tetragonal Nb3TiZr4Ge4 (space group I-42m) was studied in r2SCAN, where its formation energy per atom equals -0.8 eV atom⁻¹.

Zr2HgN (space group Cmcm) was studied in optB88-vdW (remark: doubtful: it includes the strain energy of another functional's geometry), where its formation energy per atom equals -1.1 eV atom⁻¹.

Within HSE06, tetragonal VTaHf2C4 (space group I4/mmm) is found to have a density of states N(E) averaged over approximately E_F ± 0.2 eV of 0.312 states/eV per atom.

LiAg2Si (space group Fm-3m) was studied in PET-OMat-S (machine-learned potential), where its lowest optical-branch frequency at the BZ center (negative for an imaginary mode) equals 93.79 cm-1.

Within LDA, rhombohedral Mg4HgSSe4 (space group R3m) is found to have an effective mass of electrons of 0.11 mₑ.

Ga2Al4P3As3 (space group P3m1) was studied in PET-OMAD-S (machine-learned potential), where its bulk elastic modulus equals 72 GPa.

Within r2SCAN, tetragonal PdTi2Sb3 (space group P-4m2) is found to have a lowest optical-branch frequency at the BZ center (negative for an imaginary mode) of 60.70 cm-1.

When VSb2 (I4/mcm) is measured, a = 6.55, c = 5.63 Å (CuAl2 type). tetragonal VSb2 (space group I4/mcm) was studied in r2SCAN, where its unit-cell edge length a equals 6.567 Å, its cell parameter along the c axis equals 5.577 Å, its ρ_calc equals 8.132 g/cc, its mean nearest-neighbour distance equals 2.826 Å, its min. V–1NN distance equals 2.789 Å and its largest V–ligand distance in the first coordination shell equals 2.845 Å.

rhombohedral BiMgBaBr (space group R-3m) was studied in r2SCAN, where its calculated band-gap energy equals 1.5 eV.

Within SG4, Ag2HgGeSe2Te2 (space group Fmm2) (+1.5% uniaxial strain along [100]) is found to have an energy difference ΔE with respect to the unstrained lattice of 0.570 meV per atom and a σ_uniaxial (tensile > 0) of 0.440 GPa.

Within optB86b-vdW, rhombohedral MoCu2Br6 (space group R-3) (+2.4% equibiaxial strain in (0001), other strain components zero) is found to have a density of states N(E) averaged over approximately E_F ± 0.2 eV of 0.529 states/eV per atom, a near-E_F spin polarization of 99.27 % and a max. atomic spin moment m_s of 1.807 μ_B.

yuanjiangite (SnAu) was studied in HISS (remark: doubtful: the k-mesh, or the interpolation on it, may be too coarse; without LO-TO splitting), where its highest Γ-point phonon frequency equals 159 cm-1.

Within PET-MAD-S 1.6+D3(BJ) (machine-learned potential), monoclinic Ba4AsSe2I (space group P2/m) is found to have a G_VRH of 19.40 GPa, a polycrystalline Young's modulus (Hill) of 49.12 GPa, a Poisson's ratio ν_H in the Hill approximation of 0.266, a longitudinal wave speed c_L in a polycrystal of 3.500 km s⁻¹, an isotropic aggregate V_S of 1.975 km s⁻¹ and a Debye temperature from elastic constants of 194.6 K.

Within SOGGA11, rhombohedral InAu2Sr (space group R-3m) is found to have a calculated band-gap energy of 0.0 eV.

Within PET-OMAD-S (machine-learned potential), orthorhombic GaNaH2 (space group Cmcm) is found to have an average volume per atom of 14 Å³/atom.

cubic AlAg2Y (space group Fm-3m) was studied in BEEF-vdW, where its density of states N(E) averaged over approximately E_F ± 0.2 eV equals 0.381 states/eV per atom, its Fermi-surface average of v_F equals 6.530 10⁵ m/s, its unscreened plasma energy averaged over polarisation directions equals 4.677 eV and its ⟨ρλ⟩ (orientational average) equals 15.67 10⁻¹⁶ Ω m².